orthorhombic Hf2Nb3MoN6 (Amm2) / MS-B86bl / density of states within about 0.4 eV of the Fermi level: 0.332 states/eV per atom
monoclinic Cu4SiGeTe6 (Cm), under biaxial strain of -2.4% in the (100) plane / r2SCAN / density of states within about 0.4 eV of the Fermi level: 0.211 states/eV per atom / energy relative to the unstrained cell: 11.29 meV/atom / mean in-plane stress, positive in tension: -2.954 GPa
rhombohedral In2Sb2Al3As7 (R3m), in the In2Ga2Al3As7 lattice / r2SCAN / density of states within about 0.4 eV of the Fermi level: 0.322 states/eV per atom
rhombohedral Zr5S8 (R-3m) / r2SCAN / density of states within about 0.4 eV of the Fermi level: 0.357 states/eV per atom
rhombohedral CaMgAg3AuIn2 (R3m), R3m ordered phase, 50% dissimilar pairs / LDA / density of states within about 0.4 eV of the Fermi level: 0.320 states/eV per atom
Nb3AlN2 (P63/mmc), -1% biaxial strain in the (0001) plane / r2SCAN / density of states within about 0.4 eV of the Fermi level: 0.602 states/eV per atom / energy relative to the unstrained cell: 2.898 meV/atom / mean in-plane stress, positive in tension: -3.248 GPa
AuZnAs (P-42m) / SCAN+rVV10 (remark: doubtful) / density of states within about 0.4 eV of the Fermi level: 0.317 states/eV per atom
orthorhombic Pb3GeHg2Te6 (Cmmm) / PBEsol / density of states within about 0.4 eV of the Fermi level: 0.318 states/eV per atom
tetragonal Fe9Co2Ni (P4/mmm) / r2SCAN / density of states within about 0.4 eV of the Fermi level: 0.467 states/eV per atom / spin polarisation near the Fermi level: -43.67 % / shear modulus (Hill average): 100.2 GPa / Young's modulus (Hill average): 254.8 GPa / elastic constant C11: 332.5 GPa / elastic constant C12: 86.29 GPa
orthorhombic Hf2ZrGeSe8 (Cmmm) / rMGGAC / density of states within about 0.4 eV of the Fermi level: 0.290 states/eV per atom
monoclinic W4GeC (P2/c) / r2SCAN / density of states within about 0.4 eV of the Fermi level: 0.477 states/eV per atom
trigonal Ta2W9Mo (P-3m1), under biaxial strain of -0.8% in the (11-20) plane / PBEsol / density of states within about 0.4 eV of the Fermi level: 0.394 states/eV per atom / energy relative to the unstrained cell: 3.402 meV/atom / mean in-plane stress, positive in tension: -4.246 GPa